cesium gold oxide (CsAuO2) (I-42d) was studied in DFT-r2SCAN, where its electronic permittivity by r2SCAN equals 3.16.
BaCa2Bi2 intermetallic (P-3m1) was studied in DFT-r2SCAN, where its electronic permittivity by r2SCAN equals 7.83.